Q: What does r2SCAN meta-GGA give for Y4PdAu2Zn in R-3m (uniaxial [11-20] strain of +1%)?
A: The theoretical band gap Eg is 0.00 eV.